DFT results

compound, symmetry, functional, result
Y₃Rh₂Sn, "P4/mmm, no. 123", r²SCAN, "ε″ (interband, 3 eV) 13; ε″ (interband, 5 eV) 8.5"
SbSCl₉, "R3̄m, no. 166", r²SCAN+rVV10, computed min. direct gap 2.12 eV; computed band gap with SOC 2.10 eV
Cs2NbF7, C2/c, HSE, computed min. direct gap 6.72 eV; computed band gap with SOC 6.71 eV
Sr4Ag5Zn2, P2/m, r²SCAN, strontium 4d density of states at the Fermi energy per eV per strontium atom 0.59; silver 4d density of states at the Fermi energy per eV per silver atom 0.026; zinc 3d density of states at the Fermi energy per eV per zinc atom 0.006
MnAgZn, "P4/nmm, no. 129", r²SCAN, magnetic moment per atom 0.00 μB per atom
Y₄Sb₃Se, "Cmmm, no. 65", r²SCAN+rVV10, ρ × λ (worst axis) 29.3 ×10⁻¹⁶ Ω m²
Ca3PdSn3Bi2, P-62m, r²SCAN+rVV10, colour parameter L* 76; a* -2; yellowness (b*) -5; C*_ab 5
Li₂InRhO₄, "P2/m, no. 10", r²SCAN, nearest-neighbour Rh–O distance 2.08 angstrom; nearest-neighbour Li–O distance 2.12 angstrom; nearest-neighbour In–O distance 2.16 angstrom
SrRuSi, P4/nmm, r²SCAN, ρ × λ (worst axis) 244 ×10⁻¹⁶ Ω m²
Sc₆RhIn₃, "P2₁/m, no. 11", r²SCAN, nearest-neighbour Sc–Rh distance 2.68 angstrom; nearest-neighbour Sc–In distance 2.95 angstrom; NN Sc–Sc separation 3.08 angstrom
Rb₃Pd₂O₄, "Cmcm, no. 63", r²SCAN, E_f -1.13 eV atom⁻¹
Ba₂Ca₂Sb₂F, "I4/mmm, no. 139", r²SCAN+rVV10, "n(F 2p) per atom summed over filled states 5.8; fluorine 2p band centre (filled states only, Fermi level at zero) -8.66 eV"